Simulation summary

When antisite scandium on the aluminum sublattice in AlSc [Pm-3m] is calculated with RPBE + dilute-defect thermodynamics with r²SCAN vibrations (remark: not checked against measurements), the log10 c_eq (per lattice site) at 400 °C, stoichiometric composition is -5.3, the base-10 logarithm of the equilibrium number of defects per lattice site at 400 °C in off-stoichiometric material with 0.2 at.% excess aluminum is -8.2 and the base-10 logarithm of the equilibrium number of defects per lattice site at 400 °C in off-stoichiometric material with 0.2 at.% excess scandium is -2.7.
We ran harmonic transition-state theory on r²SCAN+rVV10//rev-vdW-DF2 on the surface reaction CH₃CH(CH₃)OH(ads) → CH₃C(CH₃)OH(ads) + H(ads) on Ru(0001) precovered with 1.9 ethylcyclopentadienyl groups per nm² (1.59 nm² cell) (remark: the same calculation in rev-vdW-DF2 missed its lab check on clean surfaces' barriers; may be too fast, as any rise to the separated fragments isn't counted) and found that its lg(k_fwd/s⁻¹) at 200 °C is 2.5, its lg(k_fwd/s⁻¹) at 300 °C is 4.2 and its lg(k_fwd/s⁻¹) at 400 °C is 5.4.
When a free-standing (-101) slab of monoclinic (P21/c) Hf₀.₅Zr₀.₅O₂ with 8 cation layers (Hf and Zr in alternate planes, with 3 NH3 taken up on each face per 35 Å² cell) is calculated with r²SCAN on r²SCAN+rVV10 geometries (remark: not checked against measurements; some molecules are loosely bound and turn easily; sensitive to the arrangement of H), the absolute electrostatic potential energy difference between the vacuum regions on either side of the slab is 0.00 eV.
When Ruddlesden-Popper Sr₂TiO₄ with 1 Ti replaced by Hf per 4 formula units (stress-free, space group P4/m, the ideal Ruddlesden-Popper cell's axes a ≤ b) is calculated with r²SCAN+rVV10 (remark: this method missed its lab check), the ω_soft (E ∥ a) is 116 cm-1, the soft-mode wavenumber along b is 116 cm-1, the wavenumber of the soft transverse optical phonon polarised along c is 214 cm-1, the fractional soft-mode contribution to ε_ion along a is 0.65, the proportion of the ionic dielectric response along b arising from the soft phonon is 0.65 and the proportion of the ionic dielectric response along c arising from the soft phonon is 0.14.
When the gas-phase dissociation Bi(NMe2) → Bi + NMe2 is calculated with CCSD(T)//ωB97X-D3(BJ) (remark: not checked against measurements; a ground state's spin is unsure), the D_0 is 1.46 eV.
When Br bound to a monovacancy in Mo [Im-3m] (vacancies in equilibrium, under 1 bar of Br2, if no compound forms) is calculated with DFT-r2SCAN (remark: not checked against measurements), the log10 of the bromine solubility (atoms per host atom) at 100 °C is -51.3, the log10 of the bromine solubility (atoms per host atom) at 400 °C is -30.1 and the log10 of the bromine solubility (atoms per host atom) at 800 °C is -20.2.
When the appearance of O⁺ from gaseous MoOF₄ under electron impact (co-products: MoF₄ + 2 e⁻) is calculated with ωB97M-V//ωB97X-D3(BJ) (remark: not checked against measurements), the thermochemical threshold E_th(0 K) is 19.36 eV.
When tin substituting for silicon in MoSi₂ [I4/mmm] (rich limits set by the pure elements or spontaneous vacancies, ignoring other compounds) is calculated with PBEsol on r²SCAN geometries (remark: not checked against measurements; may not be converged with the cell's size), the solution energy of Sn under Mo-rich conditions, relative to bulk Sn is 1.20 eV and the solution energy of Sn under Si-rich conditions, relative to bulk Sn is 2.10 eV.
When the band of the bend of CH bonded to two C and Ru (the 2nd highest in wavenumber of 6 such; one mode per cell) at the reacting site after the step Si-H* + RuCp2 → Si-Ru(C5H5)* + CpH on H–Si(100)(2×1) with one Si–H bond per dimer atom (1.2 nm² cell) is calculated with DFT-PBEsol (remark: not checked against measurements; the product may have lower forms; rough, from few k-points), the absolute IR intensity A per cell (E ∥ surface, both directions summed) is 2.7 km/mol.
We ran r²SCAN ΔSCF on a hydrogen–boron defect pair (Hᵢ–B_C) in 4H-SiC (4H polytype, charge 0, on the C site with 4 Si at 1.89 Å, atom: B with 1 H at 1.18 Å and 4 Si at 1.94 to 2.03 Å, part of the defect) (remark: such values missed their lab check, which had only other elements) and found that its B 1s XPS chemical shift vs. B on the Si site (q = -1) is -2.03 eV, its initial-state B 1s binding-energy shift with respect to the B_Si defect with charge -1 is -1.91 eV and its final-state contribution to the B 1s core-level shift relative to B on the Si site in charge state -1 is -0.12 eV.
We ran rev-vdW-DF2//r²SCAN+rVV10 on HNEtMe adsorbed on bare monoclinic HfO2(-111) (coverage 0.76 per nm², intact) and found that its E_slab+ads − E_slab − E_ads,free is -1.48 eV.
When a free-standing (10-10) film of 12 cation layers cut from α (corundum, R-3c) Al2O3 (indexed on a 4.8 × 4.8 × 13.0 Å cell, in-plane lattice relaxed, with areas as cut, bare) is calculated with r²SCAN+rVV10 (remark: not checked against measurements), the lower principal in-plane strain from the bulk's lattice (positive if tensile) is -1.23 %, the higher principal in-plane strain from the bulk's lattice (positive if tensile) is -0.69 % and the energy gained by relaxing the in-plane lattice is 6.3 meV per cation.
We ran r²SCAN-D4//ωB97X-D3(BJ) on the gas-phase dissociative ionization e⁻ + AsH2(vinyl) → AsH(vinyl) + H⁺ + 2 e⁻ (remark: not checked against measurements) and found that its thermochemical threshold E_th(0 K) is 16.43 eV.
When GeCl4 adsorbed on dried a-SiO₂ with strained, exposed Si sites and 1.4 free OH/nm² (1.45 nm² cell, gas at 10 Pa) is calculated with transition-state theory on HSE06-D3(BJ)//r²SCAN+rVV10 (remark: not checked against measurements; one patch of a glass that a learned potential made; the slab has a lower form), the log10(equilibrium coverage) of the molecularly adsorbed species at 250 °C, as a fraction of sites and with reactions neglected is -6.0.
When gaseous ZrF3(OH) (name: trifluoro(hydroxo)zirconium) is calculated with B2GP-PLYP-D3(BJ)//ωB97X-D3(BJ) (remark: not checked against measurements), the ionization energy without geometry relaxation is 12.93 eV, the adiabatic ionization energy (AIE) is 11.83 eV, the adiabatic electron affinity is 0.19 eV and the vertical detachment energy of the anion is 1.41 eV.
When interstitial hydrogen (Hᵢ) diffusion in AlTi₂N [P6₃/mmc] (no tunneling, in the fastest direction, within the (001) plane, under 1 bar of H2, as if the solution stayed dilute and no compound formed) is calculated with PBEsol + harmonic transition-state theory on rescaled r²SCAN geometries and vibrations (remark: not checked against measurements), the common logarithm of the permeability coefficient in atoms per metre per second at 100 °C is 14.1, the common logarithm of the permeability coefficient in atoms per metre per second at 400 °C is 16.3 and the common logarithm of the permeability coefficient in atoms per metre per second at 800 °C is 17.3.
When the reaction Si-O + H2O → Si-OH + H-O of one molecule with one Si-O bond in borophosphosilicate glass (BPSG) with 3 B and 2 P atoms per 14 Si atoms (Si₂₈B₆P₄O₇₅ cell) (at one 1.62 Å bond picked for a low transition state, with the attacked Si bonded to 4 O, and the leaving O to 2 Si at an angle of 144° to the bond) is calculated with PBE0-D3(BJ) on r²SCAN+rVV10 geometries (remark: barely checked against measurements; the glass is a bond-switching model; probably about 0.2 eV too low, to judge by coupled cluster on molecules), the ΔE‡ (relative to the separated gas molecule and glass) is 0.51 eV and the E_act with respect to the molecule's most favorable state next to the bond is 0.95 eV.
When the reaction O-H* + SiMe3(NMe2) → O-SiMe3* + HNMe2 (SiMe3(NMe2) = (dimethylamino)trimethylsilane) on Si0.5Ge0.5(100), with OH on each dimer's Si and H on its Ge, on alternate sides of the row (1.22 nm² cell) is calculated with HSE06-D3(BJ)//r²SCAN+rVV10 (remark: r2SCAN+rVV10 missed its lab check on barriers; one random arrangement of the alloy), the transition-state energy relative to the adsorbed state is 0.53 eV and the energy of the transition state with respect to the separated reactants is -0.37 eV.
We ran HSE06-D3(BJ)//r²SCAN+rVV10 on the reaction Ru(dmbd)(CO)3 → Ru(dmbd)(CO)2* + CO (Ru(dmbd)(CO)3 = tricarbonyl(2,3-dimethylbutadiene)ruthenium) on amorphous TiO2 with 4.1 OH per nm² (1.46 nm² cell) (remark: r2SCAN+rVV10 missed its lab check on barriers; one patch of a glass that a learned potential made) and found that its transition-state energy relative to the adsorbed state is 1.87 eV and its energy of the transition state with respect to the separated reactants is 0.67 eV.
When an In atom (neighbours O at 2.00, 2.01, 2.20, 2.21 and 2.39 Å; nearest metal Zn at 3.08 Å; 3.88 Å from the defect) at an O vacancy (charge +2; the missing O was bonded to 2 Ga and 1 Zn; nearest metals Ga at 1.9 Å, Ga at 2.0 Å, Zn at 2.7 Å, Zn at 2.8 Å and Zn at 3.2 Å) in a-InGaZnO₄ cooled at a rate of 3 × 10¹² K/s is calculated with DFT-r2SCAN (remark: such values missed their lab check, which had only other elements; a learned potential made the glass), the ¹¹⁵In nuclear quadrupole coupling constant (C_Q) is -473 MHz and the EFG asymmetry parameter η is 0.16.
When the gas-phase dissociation AuO → Au + O is calculated with ωB97M-V//ωB97X-D3(BJ) (remark: not checked against measurements; includes a large, rough spin-orbit shift), the D_0 is 2.16 eV.
We ran ωB97M-V//ωB97X-D3(BJ) on the gas-phase dissociation TiCl(OMe)3⁻ → TiCl(OMe)2 + OCH3⁻ (remark: not checked against measurements) and found that its D(0 K) is 3.45 eV.
We ran ωB97M-V/SMD//B3LYP-D4 on the aqueous cleavage of the Si-Si bond of SiF-Si under the dimer of a nine-atom cage cut from Si(100) and capped with H (a cluster model of silicon) by HF (3 further explicit waters, etchant at 1 mol/L, associative path) (remark: this method missed its lab check) and found that its gas-phase electronic energy term in the Gibbs free energy barrier ΔG‡ at 25 °C is 76.1 kJ/mol, its solvation contribution to the Gibbs free energy of activation (implicit solvent, 25 °C) is -43.4 kJ/mol, its ZPE contribution to ΔG‡ at 25 °C is 0.8 kJ/mol, its thermal enthalpy contribution to ΔG‡ at 25 °C is 3.4 kJ/mol and its entropy correction (-TΔS) to the Gibbs activation energy at 25 °C is 45.0 kJ/mol.
When fluorine substituting for phosphorus in zinc-blende BP (neutral, F relaxed off the site) is calculated with HSE06 (partly with r²SCAN force constants) + T-matrix (remark: not checked against measurements; from a small supercell, whose images affect the defect strongly), the phonon-scattering resonance frequency f_res is 4.1 THz.